formula, space group, case, theory, result
TaAsO4, Pna21, -, r²SCAN, shear modulus 61 GPa; Young's modulus 143 GPa
CaHf4O9, P-1, -, HSE06, calculated band gap 6.20 eV
Nb2SiTe4, P21/c, -, "the study of doping limits (r²SCAN+rVV10, against HSE06's band edges)", p-type doping limit above the valence-band top -1.13 eV; n-type doping limit below the conduction-band bottom -0.64 eV
Cu2CaO4, Ccce, -, r²SCAN, volume 12.6 Å³/atom
Re4HfY, P6_3mc, (11-20)-oriented surface, r²SCAN, surface energy 2.69 J/m2
Hf6Na2N7, R-3m, -, r²SCAN+rVV10, calculated band gap 0.00 eV
AuNb2, P4/nmm, -, rev-vdW-DF2, density 11.96 g/cm³; energy above competing phases 32 meV/atom; states at Fermi level 0.86 per eV per atom
BeGe2O5, Pnnm, -, r²SCAN, shear modulus 102 GPa; Young's modulus 256 GPa
CsTa8Si8N20, P-6m2, -, r²SCAN, shear modulus 53 GPa; Young's modulus 136 GPa
ReTa2RhBi12O28, P1, -, HSE06, volume 15.0 Å³/atom
Pd17La2Sr5, Cmm2, neutral Pd vacancy defect (v_Pd), r²SCAN, change of the net moment by a vacancy 0.00 μB
Al3Ga3Au4Ag2O12, C2/m, treated as non-magnetic, HSE06, calculated band gap 1.84 eV